Simulation summary

[vdW-DF2] GeO2 (#12), under uniaxial strain of +1% in the [001] direction, other dimensions fixed: computed smallest direct gap = 3.377 eV [lab value: unstrained GeO2 (rutile, P42/mnm): band gap 4.68 eV]